When a top In atom (originally bonded to 6 F) carrying 1 Me2amd (the surface has 1 F fewer; Me2amd = N,N'-dimethylacetamidinate) on InF₃(011̄2) (1.17 nm² surface cell) is calculated with r2SCAN+rVV10, the QTAIM charge of the In atom is 2.15 e, the total ligand charge from Bader analysis is -0.43 e, the Δz of the In atom (positive outward) is 0.08 Å, the minimum bond length of the In atom to the surface is 2.07 Å and the N_b(In–surface), remaining is 5. We ran r2SCAN+rVV10 on a top In atom (originally bonded to 3 O and 3 F) carrying 1 CH3 (the surface has 1 F fewer) on fluorinated bixbyite In₂O₃(111) with 3.4 F/nm² (1.78 nm² surface cell) (remark: a state may be metastable) and found that its QTAIM charge of the In atom is 1.79 e, its total ligand charge from Bader analysis is -0.40 e, its Δz of the In atom (positive outward) is 0.19 Å, its minimum bond length of the In atom to the surface is 2.12 Å and its N_b(In–surface), remaining is 5.